DFT results

LAK on r2SCAN geometries predicts that an O atom (bonded to 3 Ga; 3.01 Å from the defect) (the higher in coupling of 2 such) at an O vacancy holding one H (charge -1; as H on metal; the missing O was bonded to 3 Ga; nearest metals Ga at 1.7 Å, Ga at 1.7 Å, Ga at 2.0 Å, Ga at 3.3 Å and Ga at 3.3 Å) in Ga2O3 with an amorphous structure (remark: such values missed their lab check; a learned potential made the glass; metals trap two of the electrons) has a C_Q(¹⁷O) of 5.96 MHz.

r2SCAN+rVV10 gives the band of the bend of OH bonded to two La (mixed with the bend of OH bonded to three La; the 3rd highest in wavenumber of 3 such; one mode per cell) at the reacting site before the step O-H* + HfCl4 → O-HfCl3* + HCl on hydroxylated hexagonal La2O3(0001), with 10.0 OH per nm² (1.2 nm² cell) (remark: not checked against measurements; one of several forms of this termination) an IR intensity per cell with the field normal to the surface of 9.7 km/mol.

PBEsol predicts that a single Co adatom on the Al(111) surface whose outermost layer is one-quarter Mo (remark: functionals disagree on its spin; the added element's arrangement is assumed) has a distance to the closest Al atom at the transition state for the easiest surface hop of 2.25 angstrom, a saddle-point height over the outermost atom of the clean surface, lowest-energy hopping path of 1.50 angstrom, a Bader charge in the transition state (TS) of the easiest hop of -1.41 e and an abs(μ_spin) on the adatom (Hirshfeld, easiest-hop saddle) of 1.19 μ_B.

r2SCAN gives a Zn atom (bonded to 4 O; 2.66 Å from the defect) at an O vacancy (charge +2; the missing O was bonded to 3 Zn; nearest metals Zn at 2.1 Å, Zn at 2.7 Å, Zn at 2.7 Å, Ga at 3.2 Å and Zn at 3.3 Å) in amorphous Ga-Zn-O with Ga:Zn = 1:2 (remark: such values missed their lab check; a learned potential made the glass; includes a lasting rearrangement of the glass) a QCC C_Q for Zn-67 of -24.0 MHz and a ηQ of 0.24.

r2SCAN on r2SCAN+rVV10 geometries predicts that a free-standing (001) film of 6 cation layers cut from tetragonal (P42/nmc) HfO2 (indexed on a 3.6 × 3.6 × 5.2 Å cell, with 2 × (O added as a peroxide) on each face per 25 Å² cell) (remark: not checked against measurements; the bare film is only metastable; it may have no barrier to the lower form; only metastable) has an energy change on O2 uptake by the bare film to form peroxide, per oxygen atom added (negative if favored) of 0.412 eV.

HSE06 gives the (P(Si) + Zr(Si)) complex in low quartz (SiO2) (charge 0, spin 1/2, about C1 symmetry, nucleus: O with 1 Si at 1.63 Å and 1 P at 1.64 Å, 1.64 Å from the atom with the most spin) (remark: this charge is never the stable one) an isotropic part of the ¹⁷O hyperfine tensor of -163 MHz, an anisotropic ¹⁷O hyperfine coupling constant b (A∥ = a + 2b) of -22.1 MHz, an e²qQ/h for ¹⁷O of -6.39 MHz, a quadrupolar asymmetry parameter ηQ of 0.32, an atomic spin population (Voronoi partitioning) of 0.142 electrons and an integrated s spin density inside the atomic PAW sphere of 0.018 electrons.

PBEsol on HSE06 geometries gives Si on C's site next to interstitial F in 4H-SiC [P63mc] (4H polytype, charge 0, spin 1/2, on the hexagonal site of C, about Cs symmetry) (remark: this charge is never the stable one) a summed spin population Σρ(C) of 0.34 electrons, a summed spin population Σρ(F) of 0.07 electrons and a summed spin population Σρ(Si) of 0.59 electrons.

HISS predicts that the (Mg(In) + V(In)) complex in cubic In2O3 (In sites: CN = 6 to O, d_avg = 2.18 Å, and CN = 6 to O, d_avg = 2.19 Å, M = 2 μB (q = 0), 1 μB (q = -1)) (remark: one vibration describes it poorly; such values missed their lab check) has a Huang–Rhys factor in charge state 0, starting from the geometry of charge state -1 of 55, an effective vibrational quantum ħΩ at charge 0 along the generalized coordinate Q between charge states 0 and -1 of 25 meV, a Huang–Rhys factor in charge state -1, starting from the geometry of charge state 0 of 63 and an effective vibrational quantum ħΩ at charge -1 along the generalized coordinate Q between charge states 0 and -1 of 30 meV.

r2SCAN+rVV10 predicts that the etch step *GaF + *NH + HF(g) + HF(g) → *GaF-F + *NH-H + HF(g) (HF splitting its H-F bond over GaF and NH, with a second HF as the proton's relay) on GaN(10-10), with one F on each top Ga and one H on each top N (0.99 nm² cell) (remark: the saddle covers only a later part of the step) has a computed thin-slab band gap including surface states at the transition state of 2.88 eV.

r2SCAN predicts that transport of a substitutional Ta atom with an accompanying vacancy on the Ni sublattice along the Σ3 (112)[1-10] symmetric tilt grain boundary of CsCl-prototype NiAl (remark: not checked against measurements; a path might leave an antisite behind; a lower path may exist) has an energy barrier to migration along [1-10] of 2.85 eV, an energy barrier to migration along [11-1] of 3.07 eV, a minimum migration barrier over directions, relative to the bulk value of 0.09 eV and a migration barrier in the easiest direction minus the bulk's, plus the segregation energy of -0.88 eV.

r2SCAN-D4//ωB97X-D3(BJ) gives the homogeneous gas reaction in which VCl4 and AlI3 swap ligands to yield VCl3I and AlClI2 (remark: not checked against measurements) a H(products) − H(reactants) at 298 K of -10.0 kJ mol⁻¹.

PBEsol on r2SCAN+rVV10 geometries predicts that an unsupported (110) slab of rutile TiO2 (space group P42/mnm) containing 6 cation layers (p(2×1), clean surfaces, 1 Al on Ti sites plus 1 H interstitial per 38 Å², dopants one cation layer below the surface) (remark: the same calculation in r2SCAN+rVV10 missed its lab check) has a segregation energy relative to the film center (negative = favorable) of -0.159 eV per Al.

r2SCAN predicts that an O atom (bonded to 2 In, 1 Ga and 1 Zn; 3.75 Å from the defect) at an O vacancy (charge 0; the missing O was bonded to 2 In, 1 Ga and 1 Zn; nearest metals Ga at 2.2 Å, Zn at 2.2 Å, In at 2.3 Å, In at 2.6 Å and In at 3.0 Å) in amorphous In-Ga-Zn oxide (In:Ga:Zn = 2:1:1) (remark: not checked against measurements; a learned potential made the glass; includes a lasting rearrangement of the glass; with the core hole its sign may differ) has an O 1s binding energy shift in the initial-state approximation, relative to the O mean in the pristine film of -0.04 eV and an O 1s BE shift (initial state only, same atom, defective minus pristine) of -0.04 eV.

r2SCAN predicts that an O atom (bonded to 1 Ga and 3 Zn; 2.88 Å from the defect) at an O vacancy holding two H (charge +2; as one H on metal and a hydroxyl; the missing O was bonded to 3 In and 1 Zn; nearest metals In at 2.0 Å, Zn at 2.3 Å, In at 2.4 Å, In at 2.8 Å and Zn at 2.8 Å) in amorphous In-Ga-Zn oxide (In:Ga:Zn = 2:1:3) (remark: not checked against measurements; a learned potential made the glass; without the cell's charged background, about 0.2 eV higher per unit of positive charge; with the core hole its sign may differ) has an O 1s binding energy shift in the initial-state approximation, relative to the O mean in the pristine film of 0.32 eV and an O 1s BE shift (initial state only, same atom, defective minus pristine) of 0.04 eV.

HSE06+D3(BJ) gives an O vacancy with 2 H atoms added near the interface between amorphous HfO2 and monolayer WS2 (distance from interface 1 into the amorphous HfO2: 1.1 Å) (remark: one site in one model; the passivant doesn't stay bonded at the defect; the defect moves or rebonds away from this site) a net spin moment, q = +4 of 0.00 μ_B.

harmonic transition-state theory on r2SCAN+rVV10//rev-vdW-DF2 predicts that the reaction Co(tmeda)Cl2* + Si* → Co(tmeda)Cl* + SiCl* on Si-terminated CoSi2(111) (tmeda: tetramethylethylenediamine) (remark: the same calculation in rev-vdW-DF2 missed its lab check on barriers; the barrier may be too low, as DFT didn't follow the whole path) has a log10 of the reverse reaction rate per site in s⁻¹ at unit coverages and 300 °C of 3.6.

r2SCAN ΔSCF on r2SCAN+rVV10 geometries predicts that a C atom (in C3H9Si; bonded to 3 H and Si; one of 3 alike) of the adsorbed product of the step SiMe3(NMe2) → SiMe3* + NMe2* on bare Rh(111) surface (surface concentration Γ = 1.01 nm⁻²) (remark: not checked against measurements; the product may have lower forms) has a core-level C 1s binding-energy shift (relative to C bonded to 3 H and Si in gaseous SiMe3(NMe2), after adding the adsorbate-free surface's work function) of -1.25 eV, an initial-state term of the carbon 1s core-level shift (CLS) after adding the adsorbate-free surface's work function, taking carbon bonded to 3 H and Si in an isolated (CH₃)₃SiN(CH₃)₂ molecule as zero of 0.96 eV and a C 1s final-state shift relative to C bonded to 3 H and Si in gas-phase DMATMS (vacuum-referenced by adding the adsorbate-free surface's work function) of -2.21 eV.

PBE0-D3(BJ)//ωB97X-D3(BJ) gives the gas-phase abstraction ScCp2Cl + GeH3 → ScCp2 + GeH3Cl (remark: the same calculation in ωB97M-V missed its lab check on transition metals' reaction enthalpies) a H(products) − H(reactants) at 298 K of 73.2 kJ mol⁻¹.

r2SCAN+rVV10 predicts that zinc blende BeO doped with 50% Mg on the cation sites (zero pressure, one Be24Mg24O48 SQS) has an average AIM (Bader) charge of Be of 1.76 e, an average AIM (Bader) charge of Mg of 1.72 e and an average AIM (Bader) charge of O of -1.74 e.

RPBE on r2SCAN geometries predicts that Re interstitial in a-Ta4N (initial guess: largest voids, structure relaxed, mean across sites) (remark: not checked against measurements; a learned potential made the glass) has a heat of solution relative to bulk Re of -0.11 eV.

transition-state theory on PBEsol with r2SCAN+rVV10's prefactor predicts that one adsorbed Mg atom on an Re(0001) substrate (remark: the same calculation in r2SCAN+rVV10 missed its lab check on barriers; only a scale, as the barrier is under 3 kT) has a hopping rate per path in the easiest direction at 250 °C of 3.1e+11 s⁻¹ and a hopping rate per path in the easiest direction at 400 °C of 5.1e+11 s⁻¹.

r2SCAN+rVV10//rev-vdW-DF2 predicts that decomposition of CH2NH2* to CH2* + NH2* on D0₂₃-structured (I4/mmm) ZrAl3(110) with Al termination (remark: the same calculation in rev-vdW-DF2 missed its lab check) has an activation energy (Ea) relative to the adsorbed reactant state of 1.75 eV.

ωB97M-V/SMD//B3LYP-D4 with 12 explicit outer waters predicts that the aqueous equilibrium [Co(C2H4NO2)(H2O)4]²⁺ ⇌ [Co(C2H4NO2)(OH)(H2O)3]⁺ + H⁺ (ligand, in any protonation state: glycinate) (remark: this method missed its lab check; the method's mean absolute error on like measurements is 1.6 log units) has a −log Ka at 25 °C of 7.4 and a standard Gibbs free energy change for the reaction at 25 °C of 42.3 kJ mol⁻¹.

optB88-vdW//rev-vdW-DF2 predicts that Hf(CH3)(ads) → Hf(CH2)(ads) + H(ads) on HfSi(210) (Si termination, b < c < a setting) (remark: the same calculation in rev-vdW-DF2 missed its lab check) has an activation energy (Ea) relative to the adsorbed reactant state of 1.06 eV.